DFT results

Q: What does r2SCAN+rVV10 give for an N atom (in C6H18HfN3; bonded to 2 C and Hf, and to Ru of the surface; one of 2 alike) of the adsorbed product of the step Hf(NMe2)4 → Hf(NMe2)3* + NMe2* on bare Ru(0001) (coverage 0.99 per nm²) (remark: the product may have lower forms)?
A: The d(N–C) is 1.46 Å, the d(N–Hf) is 2.13 Å, the length of the N-Ru bond to the substrate is 2.26 Å and the perpendicular height above the outermost heavy atom of the adsorbate-free substrate is 2.4 Å.

Q: What does r2SCAN+rVV10 give for an N atom (in C5H15N2Si; bonded to 2 C and Si) of reacted SiMe2(NMe2)2 (split into C5H15N2Si (on Mo) and CH3 (on Mo)) on pristine molybdenum (110) substrate (θ = 0.89 nm⁻²) (remark: other products may be lower)?
A: The d(N–C) is 1.45 Å, the d(N–Si) is 1.74 Å and the perpendicular height above the outermost heavy atom of the adsorbate-free substrate is 3.7 Å.

Q: What does r2SCAN+rVV10 give for an N atom (in C10H31N5Ta; bonded to 2 C and Ta; one of 4 alike) of reacted Ta(NMe2)5 (turned into C10H31N5Ta (with H from the slab, on O)) on amorphous Al2O3 with 7.2 OH per nm² (coverage 0.45 per nm²) (remark: one small patch, and a learned potential made the glass; the surface is metastable, as it has a lower form; other products may be lower)?
A: The d(N–C) is 1.45 Å, the d(N–Ta) is 2.02 Å and the perpendicular height above the outermost heavy atom of the adsorbate-free substrate is 1.6 Å.

Task: estimate the r2SCAN+rVV10 result for an N atom (in a molecule with no bond to the surface; bonded to 2 C and Ta; accepting an H bond from O) of intact adsorbed Ta(NMe2)5 on amorphous SiO2 with 4.1 OH groups/nm² (θ = 0.69 nm⁻²) (remark: one small patch, and a learned potential made the glass; the surface is metastable, as it has a lower form; at best metastable, as a reacted form is lower).
Answer: d(N–C) 1.47 Å, d(N–Ta) 2.06 Å, H···A hydrogen-bond length (accepted from O) 1.68 Å and perpendicular height above the outermost heavy atom of the adsorbate-free substrate 1.8 Å

Task: estimate the r2SCAN+rVV10 result for an N atom (in CH3N; bonded to C, and to 3 Ir of the surface) of the adsorbed product of the step NMe2* → NMe* + CH3* (earlier: NMe2 is adsorbed alone) on bare Ir(111) (coverage 0.98 per nm²) (remark: the product may have lower forms).
Answer: d(N–C) 1.45 Å, d_min(N_ads–Ir_surf) 2.01 Å, N-Ir bond length to surface (max) 2.02 Å and perpendicular height above the outermost heavy atom of the adsorbate-free substrate 1.3 Å

Q: What does r2SCAN+rVV10 give for an N atom (bonded to 2 C and Si) of intact adsorbed SiH(NMe2)3 on pristine TiN (100) facet (θ = 0.86 nm⁻²)?
A: The d(N–C) is 1.45 Å, the d(N–Si) is 1.75 Å and the perpendicular height above the outermost heavy atom of the adsorbate-free substrate is 3.4 Å.

Task: estimate the DFT-r2SCAN result for the P–N complex (P_Si–N_i) in 4H-SiC (space group #186) (4H polytype, charge state 0, point group Cs).
Answer: bond length r(N–C) in the defect centre 1.421 Å, bond length r(P–N) in the defect centre 1.567 Å and total spin moment m_spin 0 Bohr magnetons

Q: What does r2SCAN+rVV10 give for an N atom (in C8H23N4Zr; bonded to 2 C and Zr, and to W of the surface; one of 2 alike) of reacted Zr(NMe2)4 (split into C8H23N4Zr (on W) and H (on W)) on pristine tungsten (110) substrate (θ = 0.88 nm⁻²) (remark: other products may be lower)?
A: The d(N–C) is 1.47 Å, the d(N–Zr) is 2.20 Å, the length of the N-W bond to the substrate is 2.28 Å and the perpendicular height above the outermost heavy atom of the adsorbate-free substrate is 2.4 Å.